## methylated silica glass (SiCOH) with three Si atoms for every two methyl groups (simulation cell Si27C18O45H54), reaction Si-CH3 + HBr → Si-Br + CH4 of one molecule with one Si-CH3 bond, at one 1.85 Å bond picked for a low transition state, with the attacked Si bonded to 3 O and 1 C, and the leaving C to 3 H and 1 Si at angles of 110°, 111° and 112° to the bond
rev-vdW-DF2 on r2SCAN+rVV10 geometries results
remark: the same calculation in r2SCAN+rVV10 missed its lab check on reaction energies; the glass is a bond-switching model
overall reaction energy from the separated molecule and glass to the reacted glass and gaseous by-product (negative if exothermic): -1.02 eV

## interstitial O near the interface of Si4O5N2 on Si(001), 5.0 Å into the amorphous Si4O5N2 from interface 2, bonded to 1 N + 1 Si at charge 0, bonded to 2 Si at charge -2
TASK results
remark: one site in one model; shallow levels aren't counted; its depth differs with its charge
most stable defect charge state with the Fermi energy at the top of the silicon valence band: 0.00 e
q at E_F = E_CBM of Si: -2 e

## polar Pca2₁ phase of ZrO2 with 3.12 cat.% Mg and compensating vacancies on 1.56% of O sites, (111) film at -1% biaxial strain, one quasi-random Zr31MgO63 cell, uniform polarization reversal through the tetragonal structure
r2SCAN+rVV10 results
mean anion displacement relative to the cations: 0.550 angstrom
anion effective charge Z_eff averaged over its displacement: -1.97 e

## Ru(0001) (clean surface), reaction Ru(chd)(CO)3 → Ru(chd)(CO)2* + CO* (Ru(chd)(CO)3 = tricarbonyl(1,3-cyclohexadiene)ruthenium) at a full inhibitor layer of acetic acid (bound by AcOH → C2H3O2* + ½ H2; 7.6 per nm²), less one molecule per cell,, 1.57 nm² cell, gas at 10 Pa
transition-state theory on r2SCAN+rVV10 results
remark: not checked against measurements; from a constrained structure, not a true saddle; the final products' energy is unknown; the inhibitors move aside, over an unknown barrier; with estimated vibrations
log10 of the net turnover frequency in s⁻¹ at 150 °C, neglecting competing reactions: -30.8
log10 of the net turnover frequency in s⁻¹ at 250 °C, neglecting competing reactions: -25.7
log10 of the net turnover frequency in s⁻¹ at 350 °C, neglecting competing reactions: -22.2

## second intermediate in the aqueous cleavage of the Si-O bond of Si(OH)F2-OSiH3 (a cluster model of SiO2) by water (helped by HF), 3 further explicit waters, etchant at 1 mol/L, associative path; at this point: adduct
ωB97M-V/SMD//B3LYP-D4 results
WBI(Si–O_leaving): 0.62
q_IAO(central Si): 1.95 e
q_IAO(leaving O): -0.99 e

## amorphous Ga2O3 (a-Ga2O3), Ga atom (bonded to 4 O at 1.84 to 1.90 Å), defect-free, quenched sample 1
DFT (r2SCAN) results
remark: such values missed their lab check; a learned potential made the glass
C_Q (e²qQ/h) of ⁷¹Ga: 15.6 MHz
EFG asymmetry parameter η: 0.77

## gas-phase dissociative electron attachment e⁻ + GeMe2Br → GeMeBr + CH3⁻
r2SCAN-D4//ωB97X-D3(BJ) results
remark: not checked against measurements
0 K thermochemical limit for the reaction: 1.83 eV

## OH-terminated α-cristobalite SiO2(101) bearing 4.9 single Si–OH groups per square nanometer, O atom (in C6H17HfN2O2; bonded to O and Hf) of the adsorbed product of the step O-Hf(NEtMe)3* + H2O2 → O-Hf(NEtMe)2(OOH)* + HNEtMe (earlier: Hf(NEtMe)4 binds at O-H and loses NEtMe as HNEtMe), coverage 0.61 per nm²
r2SCAN ΔSCF on r2SCAN+rVV10 geometries results
remark: not checked against measurements; the product may have lower forms; less sure, as electrons probably drifted into a level that the hole pulls down
O 1s BE shift (ref. O bound to H and O in H2O2 gas): -3.35 eV
final-state (screening) part of the O 1s shift (relative to O bonded to H and O in gaseous H2O2): -2.62 eV